Simulation summary

formula  method  shortest bond from adsorbate I to surface Ti [Å]  shortest bond from adsorbate I to surface Si [Å]  C-H bond length within the adsorbate [Å]  C-Si bond length within the adsorbate [Å]  longest Si-I bond length within the adsorbate [Å]
Si-terminated C49-TiSi₂(021) slab (cell edges a < c < b) with adsorbed SiI₃CH₃  rev-vdW-DF2  3.06  3.07  1.10  1.87  2.58